Within SG4, GeTe₃ in P4/mmm, #123 is found to have a DOS within ~0.4 eV of EF of 0.411 states/eV per atom.
The (110) surface of Ta2MoGa in P4/mmm (4.7 Å film) was studied in HSE06, where its DOS within ~0.2 eV of EF equals 0.632 states/eV per atom.
Within r2SCAN, a Zn_Li center (6-fold site) in CoMgLi₂F₆ in R3, #146 (1 out of 8) is found to have a unit-cell parameter a of 5.081 Å, a cell parameter along the c axis of 13.81 Å, an average bond length at the dopant site (6 nearest neighbors) of 2.035 Å and a lattice volume change on a per-atom basis of 2.133 %.
Within EAM (force field), PdTiZr in P4/mmm, #123 (remark: doubtful: it relaxed to a cell whose proportions differ from the given one's by over 8%) is found to have a C44 of 67.95 GPa, a Voigt-Reuss-Hill Poisson ratio ν_VRH of 0.413, a speed of sound (longitudinal, polycrystalline) of 4.929 km/s, an aggregate shear-wave velocity VS of 1.898 km/s and a Debye temperature ΘD from the average sound velocity of 240.6 K.